| Crystal | Symmetry | Case | Theory | Remark | Result |
|---|---|---|---|---|---|
| Ni₅Ga₂Si | #139 | - | BEEF-vdW | doubtful: the average over energy may be far from the value at the Fermi level itself, and can even change the other way | density of states within about 0.4 eV of the Fermi energy 0.586 states/eV per atom |
| Pt3Cu2Al3 | P4mm | - | r²SCAN+rVV10 | - | density of states within about 0.4 eV of the Fermi energy 0.341 states/eV per atom |
| CrB-type zirconium monosilicide | - | substitutional bismuth on the silicon site, 1 in every 12 substituted | OFR2 | - | density of states within about 0.4 eV of the Fermi energy 0.415 states/eV per atom |
| Pt3Al | P4/mbm | Bi substituting for Pt (site 3 of 3), 1 in 24 | vdW-DF3-opt2 | - | density of states within about 0.4 eV of the Fermi energy 0.436 states/eV per atom |
| Ta3NbV6Si6 | Amm2 | - | r2SCAN | - | density of states within about 0.4 eV of the Fermi energy 0.611 states/eV per atom |
| SrTaIr | #129 | - | r2SCAN | - | density of states within about 0.4 eV of the Fermi energy 0.722 states/eV per atom |
| Mg₆Pd₂Cu | #164 | substitutional iron on the copper site, 1 in every 4 substituted | PBEsol+SOC | - | density of states within about 0.4 eV of the Fermi energy 0.425 states/eV per atom; total magnetic moment per cell 2.32 μB; highest spin magnetic moment among all atomic sites 2.478 μB; largest single-atom μ_orb (magnitude) 0.170 μB |
| PdBiS | #198 | substitutional bromine on the sulfur site, 1 in every 8 substituted | r2SCAN | - | density of states within about 0.4 eV of the Fermi energy 0.319 states/eV per atom |
| Y₈SiBi₃Te₄ | #166 | neutral yttrium vacancy (next to 3 Bi and 3 Te), calculated in a cell of 32 atoms | PBEsol | - | density of states within about 0.4 eV of the Fermi energy 0.281 states/eV per atom |
| Ca4Ag16Bi3Sb | P-43m | - | r²SCAN+SOC | doubtful | density of states within about 0.4 eV of the Fermi energy 0.332 states/eV per atom |
| HfWSi₂C₄ | #156 | substitutional gallium on the silicon site (site 1 of 2), 1 in every 8 substituted | r2SCAN | - | density of states within about 0.4 eV of the Fermi energy 0.315 states/eV per atom |
| Y2RuFe3 | P63/mmc | Zr substituting for Y, 8.33% Zr | MS1 | - | density of states within about 0.4 eV of the Fermi energy 0.857 states/eV per atom; spin polarization around the Fermi energy -18.86 %; total magnetic moment per cell 35.92 μB; highest spin magnetic moment among all atomic sites 2.256 μB |
| Y₄GaAsS₂ | #10 | substitutional oxygen on the sulfur site (site 2 of 2), 1 in every 8 substituted | HISS | - | density of states within about 0.4 eV of the Fermi energy 0.203 states/eV per atom |
| Hf₄IrPd | #124 | substitutional nickel on the palladium site, 1 in every 4 substituted | LDA | - | density of states within about 0.4 eV of the Fermi energy 1.116 states/eV per atom |
| Rh4InSe8 | F-43m | I substituting for Se (3-fold site), 3.12% I | HSE03 | - | density of states within about 0.4 eV of the Fermi energy 0.463 states/eV per atom |
| lanthanum platinum borocarbide (LaPt₂B₂C) | #139 | - | PBEsol | - | density of states within about 0.4 eV of the Fermi energy 0.359 states/eV per atom |